Computed values

formula; space group; theory; result
TaTe2Cl6; P-1, no. 2; HSE06; "calculated E_g (direct) 1.27 eV; calculated electronic band gap E_g with SOC included 1.33 eV; calculated SOC-corrected minimum direct gap 1.33 eV"
CoMnGaO4; P4_122, no. 91; r2SCAN+U; calculated E_g (direct) 2.26 eV
CsBeMnS3; Cmcm, no. 63; HSE06; calculated E_g (direct) 1.19 eV
α-Hf2O(PO4)2; C2/m; HSE06; "calculated E_g (direct) 6.96 eV; calculated electronic band gap E_g with SOC included 6.76 eV; calculated SOC-corrected minimum direct gap 6.95 eV"
Li2AcUF8; I-4, no. 82; HSE06; calculated E_g (direct) 2.91 eV
Fr2CeAgCl6; Fm-3m; HSE06; calculated E_g (direct) 4.71 eV
La2Zn2SbAsO2; P4mm, no. 99; HSE06; "calculated E_g (direct) 0.86 eV; calculated electronic band gap E_g with SOC included 0.66 eV; calculated SOC-corrected minimum direct gap 0.66 eV"
CaAgRuF6; P4_2nm, no. 102; HSE06; calculated E_g (direct) 2.72 eV
RbGd3F10; P6_3mc, no. 186; HSE06; calculated E_g (direct) 9.20 eV
K2GeS6O21; P-3, no. 147; HSE06; "calculated E_g (direct) 6.30 eV; calculated electronic band gap E_g with SOC included 6.22 eV"
Cs3KTe2; P-4m2, no. 115; HSE06; "calculated E_g (direct) 2.65 eV; calculated electronic band gap E_g with SOC included 2.41 eV; calculated SOC-corrected minimum direct gap 2.47 eV"
Bi2O2(SeO4); Ccce, no. 68; HSE06; "calculated E_g (direct) 3.55 eV; calculated electronic band gap E_g with SOC included 3.00 eV; calculated SOC-corrected minimum direct gap 3.02 eV"
Ag2RuO2F4; C2/m, no. 12; HSE06; "calculated E_g (direct) 2.07 eV; calculated electronic band gap E_g with SOC included 1.96 eV"
C13H8Br2ClNO; P-1; HSE06; "calculated E_g (direct) 2.97 eV; calculated electronic band gap E_g with SOC included 2.91 eV"
BaCeCuSe2S; Cmcm; HSE06; calculated E_g (direct) 2.31 eV
C22H19NOSe; P1, no. 1; HSE06; "calculated E_g (direct) 3.09 eV; calculated electronic band gap E_g with SOC included 3.04 eV"